Calculations on triclinic AlGa₃O₈Pb₂ [P1] with SevenNet-l3i5 (machine-learned potential) yield a V/N of 16 Å3/atom.
With PBEsol, we obtain for monoclinic GeIr₂NiPdSi₃ [Pm] a V/N of 14 Å3/atom.
With r2SCAN+rVV10, we obtain for monoclinic Ge₄OSSeTe [Pm] a V/N of 23 Å3/atom.
With MACE-MPA-0 (machine-learned potential), we obtain for Cd3Ga2SnO8 [Cm] a V/N of 13 Å3/atom.
With PBE, we obtain for Be4Si3GeAs4P4 [Cm] a V/N of 18 Å3/atom.
With PBE, we obtain for tetragonal Ge₂HfO₈Zr [I-4] a V/N of 11 Å3/atom.
With PET-OMat-S (machine-learned potential), we obtain for tetragonal CoCu₂Ni₂ [I4/mmm] a V/N of 11 Å3/atom.
With PET-OMAD-S (machine-learned potential), we obtain for AlCNb₂ MAX phase [P6₃/mmc] a V/N of 14 Å3/atom.
Calculations on NaCl-type BiSc with SevenNet-0 (machine-learned potential) yield a V/N of 28 Å3/atom.
With LDA, we obtain for PbC2O4 [P-1] a V/N of 12 Å3/atom.
Calculations on hexagonal Cl₃La with r2SCAN yield a V/N of 27 Å3/atom.
Calculations on tetragonal Al₅Cu₃Ni₂ [P4/mmm] with PBE yield a V/N of 13 Å3/atom.
With WC, we obtain for rhombohedral Ge₄SSnTe₄ [R3m] a V/N of 27 Å3/atom.
With PBEsol+D3(BJ), we obtain for InAl2N3 [Cm] a V/N of 12 Å3/atom.
Calculations on trigonal Au₂LiMg₃ [P-3m1] with MACE-MPA-0 (machine-learned potential) yield a V/N of 18 Å3/atom.
With PET-OMat-S (machine-learned potential), we obtain for trigonal Br₂KTl [P-3m1] a V/N of 38 Å3/atom.